compound  space group  case  theory  remark  result
Ag6Zn6Sn  C2/m  Ga substituting for Zn (site 1 of 2), 1 in 12  HSE06  -  near-Fermi-level density of states (DOS, window half-width ≈ 0.4 eV) 0.218 states/eV per atom
Cu2ZnSnS4  I-4  As substituting for Cu (site 1 of 2), 1 in 8  r2SCAN  -  cell parameter a 5.413 Å; c lattice constant 11.15 Å; average nearest-neighbor distance at the 4-coordinate dopant site 2.530 Å; atomic volume change ΔΩ/Ω_0 2.896 %
Fe15Si (iron silicide)  No. 221  neutral vacant Fe site (site 1 of 4), periodic cell with 32 atoms  r2SCAN  -  mean radial displacement of the defect's first coordination shell (positive outward) -0.099 Å; maximum host-atom displacement Δr_max 0.099 Å
InRhF6 (indium rhodium fluoride)  No. 148  -  PBEsol+SOC  -  theoretical largest energy gap near the Fermi level 1.448 eV; theoretical E_LUMO − E_HOMO 1.448 eV
BaAgSbSe3  P21/m  (010) surface, 6.3 Å film  PBEsol  -  valence band maximum below the vacuum level 4.4 eV
Hf2TaS4Te2  No. 156  Sb atom occupying a Te lattice site (next to 3 Ta), 1 of 8 replaced  LDA  doubtful: it includes the strain energy of another functional's geometry  ΔE_sub 0.8 eV
strontium iron rhenium oxide (Sr2FeReO6)  No. 87  (100) surface, d_slab = 11.0 Å  r2SCAN  doubtful  largest local magnetic moment (spin contribution) 3.665 μB
Sr2Ga2Ge (strontium gallium germanide)  No. 12  -  PBEsol  -  compression modulus 42 GPa